[r²SCAN+U] MnFeAsO6 (P-421m): mass density = 5.42 g/cm^3
[r²SCAN+rVV10] PbICl (P4/nmm): mass density = 6.74 g/cm^3, atomization energy per atom = 3.05 eV/atom
[r²SCAN+D4] PCl3 (Pnma): mass density = 2.02 g/cm^3, formation energy with respect to competing phases = -98 meV/atom
[r²SCAN+rVV10] KH4BO4 (I-4): mass density = 1.97 g/cm^3, formation energy with respect to competing phases = 46 meV/atom, atomization energy per atom = 4.42 eV/atom
[rev-vdW-DF2] NaMgAs (R-3m): mass density = 2.89 g/cm^3, formation energy with respect to competing phases = 17 meV/atom
[r²SCAN+rVV10] NaNi2AlO6 (Cm), no spin: mass density = 4.39 g/cm^3, atomization energy per atom = 4.87 eV/atom
[r²SCAN+U] La2MnGaO6 (C2/m): mass density = 6.86 g/cm^3, formation energy with respect to competing phases = 18 meV/atom
[r2SCAN meta-GGA] Cs4Sb2S5 (C2): mass density = 3.54 g/cm^3, formation energy with respect to competing phases = 8 meV/atom, atomization energy per atom = 3.11 eV/atom
[r²SCAN+rVV10] CaPbCdCl6 (P-6): mass density = 4.73 g/cm^3, formation energy with respect to competing phases = 86 meV/atom, atomization energy per atom = 3.43 eV/atom
[r2SCAN meta-GGA] Cu4NiO5 (Imm2): mass density = 6.62 g/cm^3, formation energy with respect to competing phases = 52 meV/atom, atomization energy per atom = 4.23 eV/atom
[GGA-PBE] Mn4Al4C (I4/mmm): mass density = 5.14 g/cm^3, formation energy with respect to competing phases = 58 meV/atom, atomization energy per atom = 4.29 eV/atom, DOS at E_F = 0.57 per eV per atom
[r2SCAN meta-GGA] YCu5O8Cl (Immm): mass density = 4.99 g/cm^3, formation energy with respect to competing phases = 85 meV/atom, atomization energy per atom = 4.34 eV/atom, DOS at E_F = 0.20 per eV per atom